According to r²SCAN, NbAl3 [I4/mmm, No. 139] (D0₂₂-type, tensile strain along [001] with all other stress components relaxed) (remark: not checked against measurements; approximate; only a few wavevectors were tested) has a true stress at the first instability (by a soft phonon) of 29.5 GPa and an engineering tensile strain at the first instability of 16.3 %.